Calculated properties

| Formula | System | Method | Shortest bond length from Ru to the ligand's carboxyl O [Å] | Longest bond length from Ru to the ligand's carboxyl O [Å] | Bond length from Ru to hydroxide [Å] | Bond length from Ru to water [Å] |
|---|---|---|---|---|---|---|
| [Ru(C3H2O4)2(OH)(H2O)]²⁻ in aqueous solution | octahedral, doublet, ligand bound by 4 carboxyl O; ligand, in any protonation state: malonate | B3LYP-D4/C-PCM with no outer waters | 2.033 | 2.074 | 1.961 | 2.151 |